DFT results

Calculations on Zn in place of one Si atom 5.1 Å below the Si-terminated PtSi(011) surface (axes b < a < c) with r2SCAN+rVV10 on rescaled rev-vdW-DF2 geometries (remark: the same calculation in rev-vdW-DF2 missed its lab check on pure metals) yield a substitution energy (Zn taken from solid Zn, Si returned to solid Si) of -0.21 eV.
Calculations on the reaction Al(iPr-amd)* → Al* + iPr-amd* on Cu(111) (iPr-amd: N,N'-diisopropylacetamidinate) with harmonic transition-state theory on rev-vdW-DF2 (remark: this method missed its lab check on barriers) yield a log10 of the forward rate constant in s⁻¹ (200 °C) of -9.0, a log10 of the forward rate constant in s⁻¹ (300 °C) of -5.5, a log10 of the forward rate constant in s⁻¹ (400 °C) of -3.1 and a log10 of the backward rate constant in s⁻¹ (300 °C, per site at unit coverages) of 11.1.
Calculations on the reaction Ru(tmm)(CO)3 → Ru(tmm)(CO)2* + CO* (with further changes of bonds; Ru(tmm)(CO)3 = tricarbonyl(trimethylenemethane)ruthenium) on bare C54-TiSi2(001) slab (1.57 nm² periodic slab model) with rev-vdW-DF2//r2SCAN+rVV10 (remark: r2SCAN+rVV10 missed its lab check on barriers; a higher saddle may lie on the way; other bonds change too; the slab has a lower form) yield an activation barrier (from the adsorbed state) of 0.46 eV and a transition-state energy (relative to the separated reactants) of -2.26 eV.
With transition-state theory on r2SCAN+rVV10, we obtain for the reaction O-H* + InCp → O-In* + CpH (InCp = (cyclopentadienyl)indium) on amorphous Al2O3 with 7.2 OH/nm² (1.11 nm² slab cell, gas phase at 10 Pa) (remark: this method missed its lab check on sticking probabilities; one patch of a glass that a learned potential made; the adsorbed molecule has a nearly broken bond; the slab has a lower form) a Arrhenius activation energy of the reaction from the adsorbed state (250 °C) of 0.71 eV, a log10 of the prefactor of the reaction from the adsorbed state in s⁻¹ (250 °C) of 13.1 and a log10 of the rate constant of the reaction from the adsorbed state in s⁻¹ (250 °C) of 6.3.
Calculations on an O atom (bonded to 2 Ga and 1 Zn; to 2 Ga and 2 Zn without the defect; 3.73 Å from the defect) at interstitial H (charge -1; as a hydroxyl; nearest metals Zn at 2.2 Å, Ga at 2.3 Å, Zn at 2.5 Å, Zn at 2.6 Å and Zn at 2.7 Å) in non-crystalline Ga-Zn oxide of metal composition Ga:Zn = 1:5 with DFT (r2SCAN) (remark: such values missed their lab check; a learned potential made the glass; metals trap two of the electrons, and in HSE06 such forms are almost never as stable as charge +1; includes a lasting rearrangement of the glass) yield a quadrupole coupling C_Q of ¹⁷O of 4.25 MHz and a field-gradient asymmetry η of 0.66.
Calculations on the reaction SiHCl3(g) → SiHCl2* + Cl* (dissociative adsorption) at the two atoms of one dimer (bare Si and bare Si) on Si(001)-(2×1):Cl surface, apart from the reacting sites (2.36 nm² simulation cell) with rev-vdW-DF2//r2SCAN+rVV10 (remark: r2SCAN+rVV10 missed its lab check on barriers) yield an activation barrier (from the adsorbed state) of 0.30 eV, a transition-state energy (relative to the separated reactants) of -0.30 eV, a reverse barrier of 1.67 eV and an overall barrier (largest rise from any state to a later one) of 0.30 eV.
Calculations on a Zn atom (bonded to 4 O; 3.49 Å from the defect) at an O vacancy (charge 0; the missing O was bonded to 2 Ga and 1 Zn; nearest metals Ga at 1.4 Å, Ga at 1.6 Å, Zn at 2.2 Å, Ga at 3.3 Å and In at 3.3 Å) in amorphous InGaZnO4 of low density (5.24 g/cm³) with DFT (r2SCAN) (remark: not checked against measurements; a learned potential made the glass; with the core hole its sign may differ) yield an initial-state Zn 1s binding-energy shift (relative to its element's mean in the defect-free film) of 0.20 eV and an initial-state Zn 1s binding-energy shift (relative to the same atom without the defect) of 0.04 eV.
With RPBE on r2SCAN geometries, we obtain for aluminum diffusion by exchange with a vacancy in tetragonal MoSi2 (molybdenum disilicide) (I4/mmm) (substituting for Si, as a complex with a vacant Si site) (remark: the same calculation in r2SCAN missed its lab check; may not be converged with the cell's size) an activation energy of diffusion at a fixed vacancy concentration of 0.67 eV.
Calculations on the reaction Zr(C2H5)3* + F* → ZrF(C2H5)3(g) at the added Zr atom (originally bonded to 6 F) on β-ZrF4(100) bearing one additional ZrF4 unit (in-plane supercell area: 1.54 nm2) with HSE06-D3(BJ)//r2SCAN+rVV10 (remark: not checked against measurements) yield a desorption energy of the etch product of 1.85 eV.
With TASK, we obtain for hexagonal tantalum disilicide (remark: not checked against measurements) a ballistic conductance per area (across the (0001) plane) of 0.341 ×10¹⁵ S/m², a ballistic conductance per area (across the (10-10) plane) of 0.364 ×10¹⁵ S/m², a ballistic conductance per area (across the (11-20) plane) of 0.382 ×10¹⁵ S/m², a ballistic conductance per area (across the (10-11) plane) of 0.389 ×10¹⁵ S/m² and a ballistic conductance per area (mean over all planes) of 0.382 ×10¹⁵ S/m².
Calculations on the gas-phase reaction Ru(EtCp)(dmpd) → Ru(EtCp) + dmpd (dmpd: 2,4-dimethylpentadienyl) with ωB97M-V//PBE0-D3(BJ) (remark: not checked against measurements; unsure, as CCSD(T) disagrees) yield a reaction enthalpy at 298 K of 505.7 kJ/mol.
With r2SCAN ΔSCF, we obtain for the nearest metal to an H on metal at an O vacancy holding two H (charge +2) in amorphous In2O3 (remark: not checked against measurements; a learned potential made the glass; without the cell's charged background, about 0.2 eV higher per unit of positive charge) a core-level In 3d binding-energy shift (relative to its element's mean in the defect-free film, mean over 4 sites where that is In) of 0.29 eV, a core-level In 3d binding-energy shift (relative to its element's mean in the defect-free film, lowest of 4 sites where that is In) of 0.06 eV and a core-level In 3d binding-energy shift (relative to its element's mean in the defect-free film, highest of 4 sites where that is In) of 0.45 eV.
With DFT (r2SCAN), we obtain for an O atom (bonded to 4 In; 2.54 Å from the defect) at an O vacancy holding two H (charge +2; as one H on metal and a hydroxyl; the missing O was bonded to 3 In and 1 Zn; nearest metals Zn at 1.9 Å, In at 2.2 Å, In at 2.2 Å, In at 2.7 Å and Zn at 3.3 Å) in non-crystalline In-Zn oxide of metal composition In:Zn = 1:1 (remark: such values missed their lab check; a learned potential made the glass; the structure isn't a minimum in HSE06) a quadrupole coupling C_Q of ¹⁷O of 2.37 MHz and a field-gradient asymmetry η of 0.87.
With rev-vdW-DF2, we obtain for TaHI4 adsorbed on Al-terminated Al3Ta(110) (remark: this method missed its lab check) a formation energy (against Ta(s), HI(g) and H2(g)) of -5.76 eV.
Calculations on CHCOH* on Rh(211) with detailed balance with unit sticking on RPBE//rev-vdW-DF2 (remark: the same calculation in rev-vdW-DF2 missed its lab check on binding energies) yield a log10 of the desorption rate constant in s⁻¹ (200 °C) of -10.3, a log10 of the desorption rate constant in s⁻¹ (300 °C) of -5.3 and a log10 of the desorption rate constant in s⁻¹ (400 °C) of -1.8.
Calculations on the (40-41) twin interface in MoP (WC type) with DFT (r2SCAN) (remark: not checked against measurements; the cut leaves faces that lie above the crystal's plain ones) yield a work of separation of 3.38 J/m².
With ωB97M-V/C-PCM//B3LYP-D4, we obtain for the aqueous oxidation of the Si-Si bond of SiH-Si under the dimer of a nine-atom cage cut from Si(100) and capped with H (a cluster model of silicon) by HO2⁻ (stepwise oxidative pathway, 1 M etchant, 3 added explicit waters) (remark: this method missed its lab check; the vibrations don't confirm a saddle) a Gibbs energy of the first transition state relative to the separated reactants (Si-O forms, 25 °C) of 26.4 kJ/mol.
Calculations on a two-atom system of uncharged V and I in free space (b = 0 trajectory on the lowest electronic state found, as a function of relative translational energy) with scalar-relativistic ωB97M-V (remark: not checked against measurements) yield a distance of closest approach (at 1000 eV) of 0.615 Å and a distance of closest approach (at 3000 eV) of 0.4331 Å.
Calculations on a surface Ni atom (bonded to 6 Al and 4 Ni, and to In of the adsorbate; 0.2 Å below the adsorbate-free surface's top heavy atom; one of 2 alike) beside reacted InMe3 (split into C2H6In (on Al and Ni) and CH3 (on Al and Ni)) on pristine NiAl(110) (surface coverage 1.08 nm⁻²) with r2SCAN on r2SCAN+rVV10 geometries (remark: other products may be lower) yield a Bader charge of Ni (ground state) of -1.80 e and a Bader charge of Ni (with the core hole, counting its charge) of -0.97 e.
Calculations on oxygen hopping between interstitial positions in orthorhombic TiSi (titanium monosilicide) (Pnma) with r2SCAN+rVV10 on rescaled r2SCAN geometries (remark: not checked against measurements) yield a migration barrier for diffusion in three dimensions (without zero-point energy) of 1.34 eV and a migration barrier for diffusion in three dimensions (with zero-point energy from r2SCAN) of 1.32 eV.
Calculations on intact adsorbed BuSH on (-111)-oriented monoclinic HfO2 after surface hydroxylation (2.3 × 10¹⁴ terminal and 2.3 × 10¹⁴ bridging OH groups/cm²) (surface coverage 0.76 nm⁻²) with r2SCAN on r2SCAN+rVV10 geometries yield a shift of the vacuum level by the adsorbate (relative to the adsorbate-free surface) of -0.30 eV.
With r2SCAN+rVV10, we obtain for one Br atom on ML h-BN (freestanding, no defects) (remark: bonds of the sheet break open; the atom probably desorbs more easily than it passes) a zero-point correction to the barrier to pass through the sheet from where it lands of 0.02 eV.
Calculations on a two-atom system of uncharged Mn and Ru in free space (b = 0 trajectory on the lowest electronic state found, as a function of relative translational energy) with scalar-relativistic Hartree-Fock (remark: not checked against measurements) yield a distance of closest approach (at 10 eV) of 1.623 Å, a distance of closest approach (at 30 eV) of 1.288 Å, a distance of closest approach (at 100 eV) of 1.017 Å, a distance of closest approach (at 300 eV) of 0.802 Å, a distance of closest approach (at 1000 eV) of 0.599 Å and a distance of closest approach (at 3000 eV) of 0.4177 Å.
Calculations on Al at the Ir(111)‖3C-SiC(111) coincidence interface, SiC being Si-terminated (A = 0.77 nm² per solute, coincidence lattice of 4:3 surface meshes, azimuthal rotation 30°, SiC strained by 1.9% and 1.9%) with RPBE (remark: the same calculation in r2SCAN missed its lab check; an idealized interface, with no sites tried inside the SiC; the conductor would break within itself first; includes a transfer of charge that parted faces wouldn't have) yield a Rice-Wang change in the work of separation per solute atom (negative if embrittling) (solute on the SiC fracture surface) of 0.40 eV.
With r2SCAN ΔSCF on HSE06 geometries, we obtain for a Ga atom (bonded to 1 O at 1.84 Å and 3 N at 1.93 to 1.95 Å; 1.1 Å into the Al0.25Ga0.75N from the interface at the Ga face (0001) of Al0.25Ga0.75N) in a stack of Al2O3-covered Al0.25Ga0.75N(0001) (remark: atoms' shifts narrowly missed their lab check; one small model of the interface; the glass has partly ordered) a core-level Ga 2p binding-energy shift (relative to the mean line inside the Al0.25Ga0.75N) of 0.21 eV.
With r2SCAN+rVV10, we obtain for a gain peak (mostly the O-H stretch of weakly hydrogen-bonded OH bonded to three Mg) in the infrared difference spectrum (after less before, reacting groups only, field normal to the surface, 20 cm-1 line width) of the step O-H* + MoO2Cl2 → O-MoO2Cl* + HCl on hydroxylated MgO(111), with 13.1 bridging OH per nm² (slab model with a cell area of 0.9 nm²) (remark: not checked against measurements; the product may have lower forms) an infrared intensity gained (per cell, as that of one line of the same height) of 73 km/mol.
With PBEsol at r2SCAN's lattice, we obtain for B on Si's site in 4H-SiC (P63mc) (4H polytype, charge -1, C3v symmetry, local vibrational mode: the 3rd highest of 3, mostly of atoms other than the defect's B, in a phonon gap) (remark: its lab check passed, but had no case like this) a harmonic wavenumber of 681 cm-1.
With r2SCAN+rVV10, we obtain for ZrO2 in the polar orthorhombic Pca2_1 structure with Y replacing 6.25% and Ge replacing 3.12% of the cations, charge-balanced by vacancies on 1.56% of the O sites (zero external stress, one Zr29Y2GeO63 SQS supercell, one domain, index 1 for the long axis and 3 for the polar axis, pointing along P relative to fluorite) (remark: not checked against measurements) a piezoelectric constant e31 of -0.93 C/m², a piezoelectric constant e32 of -1.58 C/m², a piezoelectric constant e15 of 0.01 C/m² and a piezoelectric constant e24 of 0.79 C/m².
With ωB97M-V/SMD//B3LYP-D4 with no outer waters, we obtain for the aqueous conversion of [Fe(C3H5NO2S)(H2O)3]⁺ (octahedral, sextet, ligand bound by 1 amine N, 1 carboxyl O and 1 thiol S) to [Fe(C3H6NO2S)(OH)(H2O)2]⁺ (trigonal bipyramidal, sextet, ligand bound by 1 carboxyl O and 1 thiol S, protonated at amine N) (balanced by liquid water; ligand, in any protonation state: L-cysteinate) (remark: not checked against measurements; a ligand is largely a radical, so the oxidation state is only formal) a standard Gibbs energy change at 25 °C of 21.8 kJ/mol.
Calculations on the reaction MoOI4* → MoI4* + O* on Mo(321) with rev-vdW-DF2 (remark: this method missed its lab check; only an estimate, as no saddle converged; further bonds break past the saddle) yield an activation barrier from the adsorbed reactant of 0.13 eV and an energy of the transition state relative to the gas-phase reactant of -8.35 eV.
Calculations on Sn on Ba's site in tetragonal BaTiO3 (P4mm) with DD-RSH-CAM (remark: the perfect host is probably unstable at 0 K) yield a distance from the Sn atom to its nearest neighbour, O (charge +2) of 2.04 Å, a displacement of the Sn atom from the lattice site (charge +2) of 0.95 Å, a distance from the Sn atom to its nearest neighbour, O (charge +1) of 2.10 Å, a displacement of the Sn atom from the lattice site (charge +1) of 0.84 Å, a distance from the Sn atom to its nearest neighbour, O (charge 0) of 2.25 Å and a displacement of the Sn atom from the lattice site (charge 0) of 0.59 Å.
With r2SCAN with HSE06 band edges, we obtain for the point defect Ru_i in rhombohedral ordered PbZr0.5Ti0.5O3 (R3m) (remark: a lower state may be missing; less sure for a partly filled d or f shell; an unsure finite-size correction; the host's gap is unsure) a transition level above valence band (+5/+4) of 1.06 eV and a transition level below conduction band (+5/+4) of 2.82 eV.